DFT results

Q: What does at 0 K, r²SCAN+rVV10 give for hexagonal NaSnN in P63mc?
A: The largest clamped electro-optic coefficient is 0.79 pm/V, the maximum clamped electro-optic figure of merit n³r is 13.8 pm/V and the clamped (n³r/ε)_max with ε along the field is 1.00 pm/V.

Task: estimate the at 0 K, r²SCAN+rVV10 result for wurtzite MgTe.
Answer: largest clamped electro-optic coefficient 0.65 pm/V, n³r^S in the optimum orientation 7.3 pm/V and largest clamped electro-optic figure of merit n³r/ε with ε along the field 0.97 pm/V

Q: What does at 0 K, the Pockels tensor give for β-K2SO4-type Cs2ZnCl4?
A: The largest clamped electro-optic coefficient is 0.00 pm/V, the clamped (n³r/ε)_max with ε along the field is 0.00 pm/V and the maximum clamped electro-optic figure of merit n³r is 0.00 pm/V.

Task: estimate the at 0 K, r²SCAN result for rhombohedral RbTaO3 in R3m.
Answer: largest clamped electro-optic coefficient 46.80 pm/V, n³r^S in the optimum orientation 485.4 pm/V and largest clamped electro-optic figure of merit n³r/ε with ε along the field 10.79 pm/V